Calculated properties

When a (0001) slab of NbAu4 in R-3m, No. 166 (11.9-Å-thick slab) is calculated with BEEF-vdW, the work function is 5.14 eV.

We ran HSE06 hybrid DFT on the (110) surface of MgRhNiIn in F-43m (6.6 Å film) and found that its work function is 4.19 eV.

We ran r²SCAN+rVV10 on a 2D form of GeSeTe in P3m1, No. 156 (1L nanosheet) (remark: doubtful) and found that its work function is 5.35 eV.

When a (110) slab of Ag7Cu3 in P4mm, No. 99 (6.0-Å-thick slab) is calculated with DFT-LDA, the work function is 4.87 eV.

We ran GGA-PBEsol on a (10-11) slab of Mo3N2 in R-3c, No. 167 (4.2-Å-thick slab) and found that its work function is 3.88 eV.

When a (10-10) slab of beta-diniobium carbide (20.2-Å-thick slab) is calculated with rev-vdW-DF2, the work function is 3.93 eV.

When a (11-20) slab of Nb4AlC2P in P-6m2, No. 187 (6.4-Å-thick slab) is calculated with GGA-PBEsol, the work function is 3.80 eV.

We ran HSE06 hybrid DFT on the (010) surface of LaSb2 in P21/c (7.3 Å film) (remark: doubtful) and found that its work function is 3.62 eV.

We ran HSE06+D3(BJ) on a 2D form of HfTiV2Se8 in C2/m, No. 12 (1L nanosheet) (remark: doubtful: this k-mesh is coarse for a metal) and found that its work function is 5.92 eV.

We ran vdW-DF-cx on a (110) slab of MoReS2Te2 in Imm2, No. 44 (15.0-Å-thick slab) (remark: doubtful) and found that its work function is 4.66 eV.

When the (001) surface of PdIn in P213 (7.8 Å film) is calculated with r2SCAN meta-GGA, the work function is 4.39 eV.

When a (001) slab of RuAsTe in P2_1/c, No. 14 (14.7-Å-thick slab) is calculated with optB88-vdW, the work function is 4.77 eV.

We ran r2SCAN meta-GGA on the (10-10) surface of Ta2VFe3 in P63/mmc (4.2 Å film) (remark: doubtful) and found that its work function is 4.28 eV.

When a (100) slab of MgNi2Si2 in I4/mmm, No. 139 (7.6-Å-thick slab) is calculated with r²SCAN+rVV10, the work function is 4.72 eV.

We ran optB88-vdW on a (001) slab of HfTi5In6 in Immm, No. 71 (12.6-Å-thick slab) and found that its work function is 4.24 eV.

We ran r2SCAN meta-GGA on a (001) slab of W4Mo3 in C2/m, No. 12 (15.6-Å-thick slab) and found that its work function is 4.04 eV.